Computed values

Sb substituting for Si at the coincidence interface of B20 CoSi(001) with Ti-terminated TiN(111), substituting on the most open Si site, one solute atom per 1.15 nm², matched at 6:15 surface cells, rotated by 0°, TiN strained by 1.5% and -2.4%; r2SCAN (remark: not checked against measurements; an idealized interface, with no sites tried inside the TiN; the host has moments that may be an artifact; the interface was relaxed in a higher electronic state); E_seg vs. substitutional solute in bulk CoSi (E_seg < 0: segregation favored) -1.35 eV
clean molybdenum (110) surface, reaction NH3 → NH2* + H* (dissociative adsorption), in-plane supercell area 1.12 nm²; r2SCAN+rVV10; TS bond length of the H–N bond that is cleaved 1.33 Å; lower bound on ν‡ (imaginary mode, absolute value) 1332 cm⁻¹
Al0.83Sc0.17N in the layered hexagonal phase constrained flat, with anion-site O at 6.25% and compensating cation vacancies at 2.08% of cation sites, fully relaxed, single Al39Sc8N45O3 SQS; r2SCAN (remark: not checked against measurements); total energy difference with respect to the wurtzite phase 145.2 meV per formula unit
InGaZnO4 (amorphous, low density, 5.53 g/cm³), O atom (bonded to 3 In and 1 Zn; 3.40 Å from the defect) at interstitial H (charge -1; as a hydroxyl; nearest metals Zn at 2.3 Å, In at 2.5 Å, In at 2.6 Å, In at 3.0 Å and Ga at 3.5 Å); LAK on r2SCAN geometries (remark: such values missed their lab check; a learned potential made the glass; metals trap two of the electrons, and in HSE06 such forms are almost never as stable as charge +1; includes a lasting rearrangement of the glass); ¹⁷O NMR quadrupolar coupling parameter C_Q -2.24 MHz
elementary step C2H4_ad → 2 CH2_ad on Si-terminated NiSi2(111); harmonic transition-state theory on optB88-vdW//rev-vdW-DF2 (remark: the same calculation in rev-vdW-DF2 missed its lab check on barriers; the barrier may be too low, as DFT didn't follow the whole path); log10(k1/s⁻¹), forward step, T = 200 °C -4.4; log10(k1/s⁻¹), forward step, T = 300 °C -1.3; log10(k1/s⁻¹), forward step, T = 400 °C 0.8; log10(k_rev/s⁻¹) at 300 °C, per site at unit coverages 6.1; log10 of the fraction of gas-phase collisions with the surface that lead to reaction at 300 °C -8.6
alpha-Ga2O3 [#167], Ta atom occupying a Ga lattice site, 1×10²⁰ cm⁻³ of defects in the +2 charge state, neglecting phonon-carrier scattering; r2SCAN + T-matrix and Boltzmann transport (remark: this method missed its lab check on dopants that give free carriers; the defect's scattering is probably a little low); average rate of phonon scattering by defects at 1.5 THz 2.5 ns⁻¹; average rate of phonon scattering by defects at 2 THz 14 ns⁻¹; average rate of phonon scattering by defects at 3 THz 190 ns⁻¹; average rate of phonon scattering by defects at 4 THz 110 ns⁻¹; average rate of phonon scattering by defects at 6 THz 97 ns⁻¹; average rate of phonon scattering by defects at 8 THz 150 ns⁻¹
electron-induced heterolytic cleavage CF2I → CFI⁺ + F⁻ in the gas phase; CCSD(T)//ωB97X-D3(BJ) (remark: not checked against measurements); Eth (thermochemical, 0 K) 10.02 eV
reaction Al(Me-amd)* → Al* + Me-amd* on Al/Ir-terminated IrAl(110), Me-amd: N,N'-dimethylacetamidinate; rev-vdW-DF2 (remark: this method missed its lab check; the saddle has no imaginary mode on a rigid slab; DFT didn't follow the whole path); activation barrier relative to the adsorbed reactant 1.30 eV
amorphous In-Ga-Zn oxide (In:Ga:Zn = 2:1:2), 28 Zn atoms, defect-free, quenched sample 4; r2SCAN (remark: such values missed their lab check; a learned potential made the glass); avg. ⁶⁷Zn QCC magnitude (C_Q, all sites) 21.3 MHz; ⟨abs(C_Q)⟩ of ⁶⁷Zn over the 22 sites with 4 Zn–O bonds each 21.6 MHz; ⟨abs(C_Q)⟩ of ⁶⁷Zn over the 5 sites with 5 Zn–O bonds each 18.9 MHz
an α-In2Se3-type monolayer of Ga2Se3, uniform polarization reversal at fixed lattice, at the transition state; r2SCAN+rVV10 (remark: not checked against measurements); distance from 4-fold coordinated gallium to the nearest selenium atom 2.31 Å; largest Ga-Se separation within the 4-atom coordination shell of Ga 2.48 Å; distance from 6-fold coordinated gallium to the nearest selenium atom 2.39 Å; largest Ga-Se separation within the 6-atom coordination shell of Ga 3.20 Å
α-cristobalite SiO2(101) with 4.9 single silanols per nm², Cl atom (bonded to Si; accepting an H bond from O; one of 2 alike) of intact adsorbed SiCl2, coverage 0.61 per nm²; PBEsol ΔSCF on r2SCAN+rVV10 geometries (remark: not checked against measurements; at best metastable, as a reacted form is lower); Cl 2p3/2 binding energy shift relative to Cl bonded to Si in gas-phase SiCl2 -1.42 eV
a Si dangling bond (backed by three N) near the interface of Si3N4 on the polar faces of Al0.25Ga0.75N, 5.1 Å into the amorphous Si3N4 from interface 2, the N face, (000-1), of Al0.25Ga0.75N against Si3N4; HSE06 (remark: one site in one model; the glass itself may hold the carrier; this method missed its lab check); trap energy ET − EV for the 0/-1 transition, with respect to the Al0.25Ga0.75N valence band 3.17 eV; (0/-1) charge transition level below the CBM of Al0.25Ga0.75N 0.55 eV; (0/-1) charge transition level above the a-Si3N4 VBM 2.48 eV; trap depth below the conduction band of amorphous Si3N4, 0/-1 transition 1.97 eV
magnesium and zirconium co-doped AlN, rocksalt phase, at 8.33% and 8.33% of the cation sites, respectively, fully relaxed, single Al40Mg4Zr4N48 SQS; r2SCAN+rVV10; ECN of Al 5.9; average bond length of Al 2.040 Å; ECN of Zr 5.9; average bond length of Zr 2.141 Å; ECN of Mg 5.9; average bond length of Mg 2.127 Å
2×1-reconstructed (100) face of germanium with each row consisting of identically oriented OH–Ge–Ge–H dimers, band of the umbrella of CH3 bonded to Si (3 modes per cell) at the reacting site after the step O-H* + SiMe3(NMe2) → O-SiMe3* + HNMe2, 1.3 nm² per periodic cell; r2SCAN+rVV10 (remark: the product may have lower forms); intensity-weighted centroid of the harmonic frequencies 1264 cm⁻¹; harmonic wavenumber after deuteration (H → D) 1007 cm⁻¹
RuO3(OH)* dissociation into RuO3* and OH* on Ru(0001); optB88-vdW//rev-vdW-DF2 (remark: this method puts whole depositions too far uphill); reaction energy with each species adsorbed separately -0.38 eV
amorphous HfO2 layer between (001)-oriented TiN electrodes, O atom (bonded to 3 Hf at 2.07 to 2.18 Å; 4.1 Å into the amorphous HfO2 from the electrode's outer plane) in a stack; PBEsol ΔSCF on r2SCAN geometries (remark: atoms' shifts narrowly missed their lab check; one small model of the interface; the stack has a lower, rebuilt form; the oxide's binding energies are probably too high); O 1s core-level binding energy referenced to EF and calibrated against one experimental peak 531.14 eV